Calculations on an ordered monolayer of the alcohol C4H10O (R-OH → RO* + H*, R = butyl, H* on a surface anion) on bare tetragonal SrTiO3(001), SrO-ended (3.3 molecules per nm², 1 per cell) with r2SCAN+rVV10 on rev-vdW-DF2 geometries (remark: this kind of calculation missed its lab check; such changes were mostly too negative) yield a change in work function on coating (the step in the vacuum level, with no band bending) of 1.31 eV.
With optB88-vdW on rev-vdW-DF2 geometries, we obtain for an ordered monolayer of the alcohol C10H5F17O (R-OH → RO* + H*, R = 1H,1H,2H,2H-perfluorodecyl, H* on a surface anion) on clean AlN(10-10) (2.59 molecules per nm², 2 per cell) (remark: this kind of calculation missed its lab check; such changes were mostly too negative) a change in work function on coating (the step in the vacuum level, with no band bending) of -0.66 eV.
Calculations on an ordered monolayer of the carboxylic acid C7H5F9O2 (R-COOH → RCOO* + H*, R = 1H,1H,2H,2H-perfluorohexyl, H* on a surface anion) on clean wurtzite ZnO(10-10) (2.98 molecules per nm², 1 per cell) with rev-vdW-DF2 (remark: this kind of calculation missed its lab check; such changes were mostly too negative) yield a change in work function on coating (the step in the vacuum level, with no band bending) of 0.44 eV.
With optB88-vdW on rev-vdW-DF2 geometries, we obtain for an ordered monolayer of the silanetriol C11H26O3Si (O-H* + R-Si(OH)3 → O-Si(OH)2R* + H2O, R = undecyl) on 4H-SiC(0001) surface with 1 ML OH (one per outermost Si atom) (3.49 molecules per nm², 2 per cell) (remark: this kind of calculation missed its lab check; on the hexagonally stacked one of this polytype's two terraces; such changes were mostly too negative; the silanes aren't cross-linked; the uncoated slab has two close forms, which differ in work function) a change in work function on coating (the step in the vacuum level, with no band bending) of 0.52 eV.
Calculations on an ordered monolayer of the phosphonic acid C4H11O3P (R-PO(OH)2 → RPO3H* + ½ H2, R = butyl) on pristine (0001) facet of Re (5.08 molecules per nm², 1 per cell) with r2SCAN+rVV10 on rev-vdW-DF2 geometries (remark: this kind of calculation missed its lab check; such changes were mostly too negative) yield a change in work function on coating of -2.79 eV.
With r2SCAN+rVV10 on rev-vdW-DF2 geometries, we obtain for an ordered monolayer of the carboxylic acid C13H10O2 (R-COOH → RCOO* + H*, R = biphenyl-4-yl, H* on a surface anion) on bare SnO2(110) in the rutile structure (4.66 molecules per nm², 2 per cell) (remark: this kind of calculation missed its lab check; sensitive to the slab's thickness; such changes were mostly too negative; not every molecule is bonded to the surface; protons moved, so the layer isn't quite the equation's product) a change in work function on coating (the step in the vacuum level, with no band bending) of -2.92 eV.
With rev-vdW-DF2, we obtain for an ordered monolayer of the sulfonic acid C12H26O3S (R-SO3H → RSO3* + ½ H2, R = dodecyl) on bare Al(111) (4.84 molecules per nm², 1 per cell) (remark: this kind of calculation missed its lab check; such changes were mostly too negative; a thicker slab binds a little more weakly) a change in work function on coating of -1.99 eV.
Calculations on an ordered monolayer of the alkyne C6H10 (R-C≡CH → RCC* + ½ H2, R = butyl) on pristine (111) facet of Pt (3.75 molecules per nm², 1 per cell) with BEEF-vdW on rev-vdW-DF2 geometries (remark: this kind of calculation missed its lab check; such changes were mostly too negative) yield a change in work function on coating of -2.17 eV.
With rev-vdW-DF2, we obtain for an ordered monolayer of the amine C4H11N (R-NH2 → RNH2*, R = butyl) on bare RuAl(110) (5.32 molecules per nm², 2 per cell) (remark: this kind of calculation missed its lab check; r2SCAN+rVV10's magnetism here may be an artefact; such changes were mostly too negative; its size may be too small, as electrons may leak into the layer) a change in work function on coating of -3.13 eV.
With BEEF-vdW on rev-vdW-DF2 geometries, we obtain for an ordered monolayer of the sulfonic acid C6H6O3S (R-SO3H → RSO3* + ½ H2, R = phenyl) on pristine (111) facet of Ni (4.81 molecules per nm², 2 per cell) (remark: this kind of calculation missed its lab check; such changes were mostly too negative) a change in work function on coating of -2.57 eV.
Calculations on an ordered monolayer of the sulfonic acid C8H18O3S (R-SO3H → RSO3* + ½ H2, R = octyl) on clean TiN(100) (3.2 molecules per nm², 2 per cell) with r2SCAN+rVV10 on rev-vdW-DF2 geometries (remark: this kind of calculation missed its lab check; such changes were mostly too negative) yield a change in work function on coating of 0.56 eV.
With r2SCAN+rVV10 on rev-vdW-DF2 geometries, we obtain for an ordered monolayer of the thiol C12H26S (R-SH → RS* + ½ H2, R = dodecyl) on pristine (0001) facet of Ti (5.39 molecules per nm², 2 per cell) (remark: this kind of calculation missed its lab check; r2SCAN+rVV10's magnetism here may be an artefact; such changes were mostly too negative; without spin, though the layer may be magnetic) a change in work function on coating of -2.38 eV.
With r2SCAN+rVV10 on rev-vdW-DF2 geometries, we obtain for an ordered monolayer of the thiol C8H18S (R-SH → RS* + ½ H2, R = octyl) on pristine (110) facet of Cu (4.46 molecules per nm², 2 per cell) (remark: this kind of calculation missed its lab check; without the metal adatoms that real thiolates bind; such changes were mostly too negative; a thicker slab binds a little more weakly) a change in work function on coating of -0.60 eV.
With r2SCAN+rVV10 on rev-vdW-DF2 geometries, we obtain for an ordered monolayer of the sulfonic acid C18H38O3S (R-SO3H → RSO3* + H*, R = octadecyl, H* on a surface anion) on clean GaN(10-10) (3.04 molecules per nm², 1 per cell) (remark: this kind of calculation missed its lab check; such changes were mostly too negative) a change in work function on coating (the step in the vacuum level, with no band bending) of -0.38 eV.
With optB88-vdW on rev-vdW-DF2 geometries, we obtain for an ordered monolayer of the phosphonic acid C18H39O3P (R-PO(OH)2 → RPO3H* + H*, R = octadecyl, H* on a surface anion) on bare GeO2(110) in the rutile structure (3.74 molecules per nm², 2 per cell) (remark: this kind of calculation missed its lab check; sensitive to the slab's thickness; such changes were mostly too negative; protons moved, so the layer isn't quite the equation's product) a change in work function on coating (the step in the vacuum level, with no band bending) of -2.44 eV.
With BEEF-vdW on rev-vdW-DF2 geometries, we obtain for an ordered monolayer of the carboxylic acid C11H5F17O2 (R-COOH → RCOO* + ½ H2, R = 1H,1H,2H,2H-perfluorodecyl) on pristine (111) facet of Au (2.29 molecules per nm², 1 per cell) (remark: this kind of calculation missed its lab check; such changes were mostly too negative; without the herringbone reconstruction) a change in work function on coating of 0.86 eV.